Calculated properties

formula  space group  system  theory  remark  result
α-beryllia  -  H interstitial, N↑ − N↓ equivalent to 0 μB at q = +1 and 1 μB at q = 0, higher-lying local minimum at q = 0  HISS  one charge is never the lowest (negative U); such values missed their lab check  vertical optical ionization energy, electron to the conduction band, initial charge state 0 6.98 eV; vertical transition energy for radiative hole capture, initial charge state 0 3.86 eV; vertical hole photoionization energy of the defect in charge state +1 10.81 eV
interstitial H in amorphous InGaZnO4 of low density (4.75 g/cm³)  -  charge +1, as a hydroxyl whose O is bonded to Ga at 2.05 Å, Zn at 2.15 Å, In at 2.33 Å, with the next O 2.32 Å from H  r2SCAN meta-GGA  a learned potential made the glass; this method's wavenumbers just missed their lab check  O-H stretching frequency in the harmonic approximation 3658 cm-1; d_O-H 0.972 Å; QTAIM charge of H 0.59 e
CH3CH* → CH2CH* + H* on Si/Ti-terminated Ti5Si3(0001)  -  -  r2SCAN+rVV10//rev-vdW-DF2  not checked against measurements; run without spin, with rev-vdW-DF2's change with spin added; the program warned about an electronic state  reaction energy at infinite separation of the adsorbed species -1.13 eV
cubic yttria  -  substitutional Bi on the Y site, ground-state structure at each charge state q  DD-r2SCAN  not checked against measurements  relaxation volume ΔV_rel of the 0 charge state 4.7 Å^3; slope of the defect formation energy versus biaxial strain in the (001) plane (tensile positive) for charge state 0 -46 meV/%; strain derivative of the defect formation energy for uniaxial stress along [110] (tensile strain positive), charge state 0, minimum over defect orientations -21 meV/%; rate of change of the formation energy with uniaxial-stress tensile strain along [110], q = 0, highest value over orientations -17 meV/%
bare TiN(100) surface  -  ordered monolayer of the carboxylic acid C12H24O3 (R-COOH → RCOO* + ½ H2, R = 11-hydroxyundecyl), grafting density 4.48 molecules/nm², 2 per simulation cell  r2SCAN+rVV10 on rev-vdW-DF2 geometries  not checked against measurements  energy change per molecule on reaction of the gas with the uncoated surface (negative if energy is released) -3.50 eV; substrate work function before coating 2.78 eV
amorphous phase of In-Ga-Zn-O with 1:2:1 cation stoichiometry  -  Ga atom (bonded to 4 O and 1 H; to 4 O without the defect; 2.20 Å from the defect) at an O vacancy with one H 3.5 Å away (charge -1; as H on metal; the missing O was bonded to 1 In and 2 Ga; the metals nearest to the vacant site are In at 1.5 Å, Ga at 1.7 Å, In at 2.6 Å, Ga at 2.9 Å and Ga at 3.2 Å)  r2SCAN meta-GGA  not checked against measurements; a learned potential made the glass; metals trap two of the electrons, and in HSE06 such forms are almost never as stable as charge +1; without the cell's charged background, about 0.2 eV higher per unit of positive charge; with the core hole its sign may differ  initial-state Ga 1s core-level binding energy shift relative to the Ga average in the defect-free film 0.18 eV; initial-state gallium 1s core-electron binding energy minus that of the same atom without the defect 0.26 eV
pristine surface of amorphous Al2O3  -  surface Al atom (bonded to 3 O, and to Cl of the adsorbate; 0.3 Å below the adsorbate-free surface's top heavy atom) beside intact adsorbed SiH2Cl2, surface concentration Γ = 0.90 nm⁻²  r2SCAN+rVV10  one small patch, and a learned potential made the glass; at best metastable, as a reacted form is lower  shortest Al–O bond length 1.68 Å; maximum Al–O bond length 1.79 Å; aluminum–chlorine bond distance to the adsorbate 2.48 Å
transition state of oxygen in-diffusion at the Ni–Si-terminated NiSi(010) surface  -  b<a<c, 1.7 O/nm², connecting the ground-state surface site and the ground-state site at depth ≤ 2.15 Å  rev-vdW-DF2  a whole plane shifted sideways, so it may depend on the slab's size  O height above the topmost atoms of the clean surface -1.86 Å; minimum O–Si interatomic distance 1.71 Å; minimum O–Ni interatomic distance 1.95 Å; AIM atomic charge q_O -1.56 e
monoclinic hafnia  P21/c  substitutional Ba on the Hf site complexed with substitutional Ta on the Hf site, charge 0, spin 1/2, about C1 symmetry, nucleus: Ta with 7 O at 1.85 to 2.24 Å, part of the defect, 4.68 Å from the atom with the most spin  DD-PBE0 on HSE06 geometries  this charge is never the stable one  integrated spin magnetization in the atom's Voronoi volume 0.000 electrons
4H-SiC  P63mc  Be on Si's site next to Mg on Si's site, 4H polytype, charge 0, spin 1, on the hexagonal site of Si and the hexagonal site of Si, about C1 symmetry, nucleus: C with 1 Be at 1.79 Å, 2 Si at 1.85 to 1.86 Å and 1 Mg at 2.14 Å, 3.58 Å from the atom with the most spin  PBEsol on HSE06 geometries  may be spin-contaminated  A_iso(¹³C) -0.73 MHz; b(¹³C) (where A∥ = a + 2b) 0.85 MHz; integrated spin magnetization in the atom's Voronoi volume 0.046 electrons
LiF  Fm-3m  in shear on (110) along [1-10], other stresses relaxed  r2SCAN meta-GGA  -  deformation energy (1.4% strain in shear) 0.2 meV atom⁻¹; deformation energy (3.5% strain in shear) 1.4 meV atom⁻¹; deformation energy (7% strain in shear) 5.7 meV atom⁻¹; deformation energy (10.5% strain in shear) 12.4 meV atom⁻¹
amorphous ternary oxide containing indium and gallium in a mole ratio of 1 to 1  -  Ga atom (neighbours O at 1.95, 1.95, 1.97 and 1.97 Å; H at 1.55 Å; nearest metal In at 2.82 Å; 1.55 Å from the defect) at interstitial H (charge -1; as H on metal; nearest metals Ga at 1.5 Å, In at 2.0 Å, In at 2.8 Å, Ga at 3.1 Å and In at 3.5 Å)  r2SCAN ΔSCF  not checked against measurements; a learned potential made the glass; usually not the lowest form at this charge; without the cell's charged background, about 0.2 eV higher per unit of positive charge  XPS chemical shift ΔE_b of the Ga 2p level relative to its mean in the defect-free film -0.26 eV